hybrid DFT (HSE06) gives an As_O center in bixbyite Sc2O3 a nearest-neighbor As-O distance (charge state +7) of 1.80 Å and a distance of the As atom from the lattice site, charge +7 of 1.86 Å.
DD-RSH-CAM gives As on O's site in bixbyite In2O3 (Ia-3) a nearest-neighbor As-O distance (charge state +7) of 1.70 Å and a distance of the As atom from the lattice site, charge +7 of 1.75 Å.